{"compound": "BiYCaSrO6", "space_group": "P-4n2", "method": "r²SCAN", "mean Bader basin volume (Sr) [Å³]": 17.4, "mean Bader basin volume (Ca) [Å³]": 13.4, "mean Bader basin volume (Y) [Å³]": 11.8, "mean Bader basin volume (Bi) [Å³]": 12.0, "mean Bader basin volume (O) [Å³]": 15.1}
{"compound": "C13H21Cl2FN2Pd", "space_group": "P-1", "method": "r2SCAN+rVV10", "electron effective mass [electron masses]": 7.80}
{"compound": "Sn3Ir2NiSc2La", "space_group": "Amm2", "method": "r²SCAN", "quadrupole coupling size (Sc) [MHz]": 17.0, "highest NQR line (Sc) [MHz]": 3.65, "field gradient Vzz (Ni) [×10²¹ V/m²]": 4.39, "field gradient's asymmetry (Ni)": 0.12, "quadrupole coupling size (Ni) [MHz]": 17.2, "highest NQR line (Ni) [MHz]": 8.61}
{"compound": "ZnCu5Mg2", "space_group": "P4/mmm", "method": "r²SCAN", "wavelength (dip in reflectance) [nm]": 460, "reflectance (dip in reflectance) [%]": 37}